First-principles data

crystal & symmetry & functional & result \\
\hline
NiAs-type MgTe & P63/mmc & r²SCAN+rVV10 & conduction-band density of states effective mass 0.48 m_0; smallest principal value of the conduction-band effective mass tensor 0.24 m_0; electron effective mass in the heaviest direction 0.34 m_0; CB to CB+1 separation ΔE at the CBM k-point 5.00 eV; valence-band DOS effective mass 0.95 m_0; m_h* along the lightest direction 0.23 m_0 \\
HgIn2Se4 & I-4 & r2SCAN & conduction-band density of states effective mass 0.13 m_0; smallest principal value of the conduction-band effective mass tensor 0.12 m_0; electron effective mass in the heaviest direction 0.16 m_0; CB to CB+1 separation ΔE at the CBM k-point 1.99 eV; valence-band DOS effective mass 1.58 m_0; m_h* along the lightest direction 0.71 m_0 \\
Ga5Cr3O12 & I213 & r²SCAN+U & conduction-band density of states effective mass 0.40 m_0; minimum interband spacing to the next-higher band over near-edge electron states 0.40 eV; smallest principal value of the conduction-band effective mass tensor 0.71 m_0; electron effective mass in the heaviest direction 0.71 m_0; CB to CB+1 separation ΔE at the CBM k-point 0.53 eV; valence-band DOS effective mass 13.58 m_0 \\
Sr3CdTa2O9 & P-3m1 & r2SCAN & conduction-band density of states effective mass 1.03 m_0; smallest principal value of the conduction-band effective mass tensor 0.81 m_0; electron effective mass in the heaviest direction 1.95 m_0; CB to CB+1 separation ΔE at the CBM k-point 0.25 eV; valence-band DOS effective mass 5.91 m_0; m_h* along the lightest direction 0.87 m_0 \\
Zr2N2ICl & C2/m & r²SCAN+rVV10 & conduction-band density of states effective mass 1.93 m_0; smallest principal value of the conduction-band effective mass tensor 0.54 m_0; electron effective mass in the heaviest direction 13.54 m_0; CB to CB+1 separation ΔE at the CBM k-point 1.20 eV; valence-band DOS effective mass 2.78 m_0; m_h* along the lightest direction 0.42 m_0 \\
ZnTiN2 & Pna21 & r2SCAN & conduction-band density of states effective mass 1.66 m_0; smallest principal value of the conduction-band effective mass tensor 1.02 m_0; electron effective mass in the heaviest direction 1.34 m_0; CB to CB+1 separation ΔE at the CBM k-point 0.31 eV; valence-band DOS effective mass 5.82 m_0; m_h* along the lightest direction 0.72 m_0 \\
MgCdBr4 & R-3m & r2SCAN & conduction-band density of states effective mass 0.38 m_0; smallest principal value of the conduction-band effective mass tensor 0.35 m_0; electron effective mass in the heaviest direction 0.52 m_0; CB to CB+1 separation ΔE at the CBM k-point 1.79 eV; m*_DOS of holes (r2SCAN) 6.99 m_0; m_h* along the lightest direction 2.47 m_0 \\
SrZnInP2 & R-3m & r2SCAN & conduction-band density of states effective mass 0.442 m_0; smallest principal value of the conduction-band effective mass tensor 0.156 m_0; electron effective mass in the heaviest direction 6.051 m_0; CB to CB+1 separation ΔE at the CBM k-point 0.59 eV; valence-band DOS effective mass 0.364 m_0; m_h* along the lightest direction 0.126 m_0 \\
BiI2Br & C2/m & r²SCAN+D4 & conduction-band density of states effective mass 1.04 m_0; minimum interband spacing to the next-higher band over near-edge electron states 0.50 eV; smallest principal value of the conduction-band effective mass tensor 0.17 m_0; electron effective mass in the heaviest direction 2.83 m_0; CB to CB+1 separation ΔE at the CBM k-point 0.65 eV; valence-band DOS effective mass 3.39 m_0 \\
BaSe3 & P-421m & r²SCAN+rVV10 & conduction-band density of states effective mass 0.85 m_0; smallest principal value of the conduction-band effective mass tensor 0.48 m_0; electron effective mass in the heaviest direction 0.90 m_0; CB to CB+1 separation ΔE at the CBM k-point 0.34 eV; valence-band DOS effective mass 3.24 m_0; m_h* along the lightest direction 1.89 m_0 \\
Ac2O2Te & I4/mmm & r²SCAN+rVV10 & conduction-band density of states effective mass 0.48 m_0; smallest principal value of the conduction-band effective mass tensor 0.34 m_0; electron effective mass in the heaviest direction 1.17 m_0; CB to CB+1 separation ΔE at the CBM k-point 0.40 eV; valence-band DOS effective mass 4.05 m_0; m_h* along the lightest direction 0.44 m_0 \\
Mg2In2S5 & P-3m1 & r2SCAN & conduction-band density of states effective mass 0.23 m_0; smallest principal value of the conduction-band effective mass tensor 0.23 m_0; electron effective mass in the heaviest direction 0.27 m_0; CB to CB+1 separation ΔE at the CBM k-point 0.88 eV; m*_DOS of holes (r2SCAN) 5.75 m_0; m_h* along the lightest direction 1.70 m_0 \\